First-principles data

La2Nb2SiO9 (space group C2/m, monoclinic); GGA-PBEsol (remark: doubtful: the gap is so narrow that the bands may be inverted); hole mass (harmonic mean over directions): 2.602 m_e
Sb4TeSe3Cl4 (space group P3m1), -0.8% biaxial strain in the (0001) plane; LDA; hole mass (harmonic mean over directions): 0.582 m_e; energy relative to the unstrained cell: 0.734 meV/atom; mean in-plane stress, positive in tension: -0.551 GPa
TiSiO4 (space group F-43m, cubic); TASK (remark: doubtful); hole mass (harmonic mean over directions): 1.697 m_e
ordered Sn0.25Si0.75Te2 (space group C2, monoclinic); N12; hole mass (harmonic mean over directions): 0.441 m_e
Mg4Zn4S7Se (space group P3m1); AM05; hole mass (harmonic mean over directions): 0.666 m_e
C9Fe3O9Te2 (space group P-1), at 1.5 GPa; rMS-RPBEl (remark: doubtful); hole mass (harmonic mean over directions): 5.319 m_e
t-ZrO2, shear strain of +0.75% between the [100] and [001] directions; vdW-DF (remark: doubtful); hole mass (harmonic mean over directions): 1.329 m_e
cubic double perovskite Sr2AlNbO6, biaxial ε_∥ = -1.5%, (001) plane; r²SCAN (remark: doubtful); hole mass (harmonic mean over directions): 1.171 m_e
CuAlSnSe4 (space group Imma, orthorhombic); MS2 (remark: doubtful); hole mass (harmonic mean over directions): 0.595 m_e
BaSrGe4O6 (space group Amm2, orthorhombic); optB88-vdW; hole mass (harmonic mean over directions): 0.465 m_e
Al3PO7 (space group R3m); LDA; hole mass (harmonic mean over directions): 2.726 m_e
MgSc2O4 (space group Cmce, orthorhombic), lattice fixed to that of MgLu2O4; HSE (remark: doubtful); hole mass (harmonic mean over directions): 1.164 m_e
C12H12N2Te2 (space group P-1, triclinic), 8 GPa; TASK; hole mass (harmonic mean over directions): 0.750 m_e
MgAg2GeTe4 (space group P1); r²SCAN (remark: doubtful: the gap is so narrow that the bands may be inverted); hole mass (harmonic mean over directions): 0.159 m_e
rhombohedral Se (space group R-3, rhombohedral), 1.5 GPa; LDA (remark: doubtful); hole mass (harmonic mean over directions): 1.665 m_e; vs experimental value: Se (trigonal, P3121) at ambient pressure: hole mass = 1.4 m_e (density-of-states)
C6H16O14 (space group P-1, triclinic), 0.5 GPa; r2SCAN+D3(BJ); hole mass (harmonic mean over directions): 1.784 m_e